DFT results

Task: estimate the r2SCAN meta-GGA result for Pd4 Pt4 Sn1 (space group I4/mmm).
Answer: avg. Im ε_inter for λ from 800 to 2500 nm 53

Task: estimate the HSE06 hybrid DFT result for F10 V3 (space group Pmma).
Answer: size of the largest magnetic moment inside any vanadium atomic sphere 1.38 μ_B